the gas-phase dissociative ionization e⁻ + Ca(allyl)2 → Ca(allyl) + allyl⁺ + 2 e⁻ was studied in r²SCAN-D4//ωB97X-D3(BJ) (remark: not checked against measurements), where its thermochemical threshold energy at 0 K equals 10.74 eV.
Within rev-vdW-DF2, Al(CH3) on Mo(321) is found to have a shortest bond from adsorbate Al to surface Mo of 2.62 Å, a shortest bond from adsorbate C to surface Mo of 2.59 Å, a Al-C bond length within the adsorbate of 2.05 Å and a longest C-H bond length within the adsorbate of 1.12 Å.
The reaction AsH3 → AsH2* + H* on amorphous HfO2 with 6.7 OH per nm² (1.19 nm² cell) was studied in rev-vdW-DF2//r²SCAN+rVV10 (remark: not checked against measurements; one patch of a glass that a learned potential made), where its reaction energy (from the separated reactants to the adsorbed products) equals 1.43 eV.
O_i in the W(110)/a-Al2O3/W(110) stack with 6.2 excess O per nm² (interface #2, 1.3 Å from the electrode's outermost atomic layer, 8.8×10¹³/cm²) was studied in LAK (remark: one site in one model; not checked against measurements), where its formation energy at the electrode's Fermi level (against O2 molecules) equals -3.97 eV.
Within HSE06 on r²SCAN+rVV10 geometries, Lu-Nb co-doped m-HfO2 (P21/c), 6.25 cat% Lu and 6.25 cat% Nb (σ = 0, single SQS configuration, Hf28Lu2Nb2O64) (remark: not checked against measurements) is found to have a calculated band gap (counting any defect levels) of 4.56 eV.
A surface Cl atom (bonded to Si; 0.4 Å below the surface's top heavy atom; one of 4 alike) of α-cristobalite SiO2(101) with 4.9 Cl per nm² was studied in r²SCAN on r²SCAN+rVV10 geometries, where its Bader charge of Cl (ground state) equals -0.75 e and its Bader charge of Cl (with the core hole, counting its charge) equals 0.04 e.
The pure edge threading dislocation with b = 1/3⟨11-20⟩ in aluminium nitride (P6_3mc) (Burgers vector 1/3⟨11-20⟩, line along [0001], glide plane (1-100), core structure: 4 ring, dipole array with cores 18 Å apart) was studied in r2SCAN meta-GGA (remark: not checked against measurements), where its line energy (core and elastic parts) equals 2.715 eV/Å, its prelogarithmic elastic factor equals 0.867 eV/Å and its excess volume per unit length equals 1.1 Å³/Å.
Sb(Mg) in magnesium monoxide (+3 charge state, 1 × 10²⁰ defects per cm³, at 300 K within the relaxation time approximation, excluding scattering by free carriers) was studied in HSE06 (partly with r²SCAN force constants) + T-matrix and Boltzmann transport (remark: the same calculation in r2SCAN missed its lab check on dopants that give free carriers; the defect's scattering is probably a little low), where its phonon frequency (below which 50% of the heat is carried) equals 5.9 THz and its phonon mean free path (below which 50% of the heat is carried) equals 25 nm.
Within scalar-relativistic MP2, the Sb + La system (two neutral atoms in free space) (lowest electronic state found, relative to the separated-atom limit) (remark: not checked against measurements) is found to have an interaction energy (0.45 Å apart) of 5117.3 eV, an interaction energy (0.5 Å apart) of 3748.6 eV, an interaction energy (0.6 Å apart) of 2057.5 eV, an interaction energy (0.7 Å apart) of 1232.2 eV, an interaction energy (0.8 Å apart) of 779.8 eV and an interaction energy (1 Å apart) of 323.3 eV.
One H2 molecule in a-SiC:H with 42 at.% H (modeled as Si40C44H60) was studied in transition-state theory on rev-vdW-DF2 on r²SCAN+rVV10 geometries (remark: not checked against measurements; the glass is a bond-switching model; uncertain by an order of magnitude or more; a real film may be far more permeable), where its log10 of the permeability in mol/(m s Pa) (dilute gas, 25 °C, median over 5 cells) equals -28.4, its log10 of the permeability in mol/(m s Pa) (dilute gas, 200 °C, median over 5 cells) equals -22.7 and its log10 of the permeability in mol/(m s Pa) (dilute gas, 400 °C, median over 5 cells) equals -19.8.
the Sb + H⁺ dissociation channel of gas-phase SbH⁺ was studied in ωB97M-V//ωB97X-D3(BJ) (remark: not checked against measurements), where its dissociation energy at 0 K equals 7.40 eV.
Within GGA-PBEsol, the type A step (close-packed edge, {100}-type riser) between (111) terraces of nickel disilicide (fluorite structure, unreconstructed, terraces terminated by a complete Si-Ni-Si trilayer, single-layer step, from vicinal (113) with terrace width 5.5 Å, third most stable edge termination in PBEsol at mid-range chemical potentials, lowest-coordinated atom 4-fold Ni, Si deficit of 1 per period relative to bulk plus terraces, for the 6-fold coordinated Si atom (2.80 Å cutoff)) is found to have an outward displacement from the bulk site (normal to the vicinal surface) of -0.08 Å and a mean change in its bond lengths from the bulk of -1.3 %.
Fe on Si's site in beta-Si3N4 (P63/m) was studied in r2SCAN meta-GGA (remark: this charge state isn't settled), where its Bader charge of the Fe atom (defect charge +1) equals 1.52 e.
Within optB88-vdW//rev-vdW-DF2, HCN on a tetragonal MoSi2(110) surface terminated by both Mo and Si atoms (remark: the same calculation in rev-vdW-DF2 missed its lab check) is found to have an adsorption energy (negative if bound) of -2.15 eV and a formation energy (against CH4(g), NH3(g) and H2(g)) of 0.95 eV.
Within r2SCAN meta-GGA, an O atom (bonded to 4 In; to 3 In without the defect; 2.90 Å from the defect) at interstitial H (charge +1; as a hydroxyl; nearest metals In at 2.5 Å, In at 2.6 Å, In at 2.8 Å, In at 2.9 Å and In at 2.9 Å) in In-Ga-Zn oxide (amorphous, 10:1:1 metal atomic ratio) (remark: such values missed their lab check; a learned potential made the glass; the structure isn't a minimum in HSE06; includes a lasting rearrangement of the glass) is found to have a quadrupole coupling C_Q of ¹⁷O of -3.22 MHz and a field-gradient asymmetry η of 0.41.
Within rev-vdW-DF2, atomic H on the ferromagnetic Co(0001) surface (2.1 hydrogen atoms per square nanometre, energetically most favourable site) is found to have a vibrational frequency of H in the fixed host (lowest of three modes) of 861 cm⁻¹, a vibrational frequency of H in the fixed host (middle of three modes) of 868 cm⁻¹ and a vibrational frequency of H in the fixed host (highest of three modes) of 1133 cm⁻¹.